Computed values

We ran HSE06 on r2SCAN geometries on the 36 Zn atoms in amorphous In-Zn oxide (In:Zn = 1:1) (defect-free, quenched sample 5) (remark: such values missed their lab check; a learned potential made the glass) and found that its all-site mean magnitude of C_Q (eQV_zz/h) for ⁶⁷Zn is 22.7 MHz, its mean absolute ⁶⁷Zn quadrupolar coupling constant C_Q over the 29 sites coordinated by 4 O atoms is 22.7 MHz and its mean absolute ⁶⁷Zn quadrupolar coupling constant C_Q over the 6 sites coordinated by 5 O atoms is 18.0 MHz.
When the 36 Zn atoms in amorphous Ga-Zn oxide (Ga:Zn = 1:1) (defect-free, quenched sample 4) is calculated with DFT-r2SCAN (remark: such values missed their lab check; a learned potential made the glass), the all-site mean magnitude of C_Q (eQV_zz/h) for ⁶⁷Zn is 21.4 MHz, the mean absolute ⁶⁷Zn quadrupolar coupling constant C_Q over the 27 sites coordinated by 4 O atoms is 21.9 MHz and the mean absolute ⁶⁷Zn quadrupolar coupling constant C_Q over the 8 sites coordinated by 5 O atoms is 20.3 MHz.
We ran DFT-r2SCAN on the 12 Zn atoms in amorphous In-Ga-Zn oxide (In:Ga:Zn = 2:3:1) (defect-free, quenched sample 3) (remark: such values missed their lab check; a learned potential made the glass) and found that its all-site mean magnitude of C_Q (eQV_zz/h) for ⁶⁷Zn is 22.5 MHz, its mean absolute ⁶⁷Zn quadrupolar coupling constant C_Q over the 6 sites coordinated by 4 O atoms is 21.6 MHz and its mean absolute ⁶⁷Zn quadrupolar coupling constant C_Q over the 5 sites coordinated by 5 O atoms is 18.3 MHz.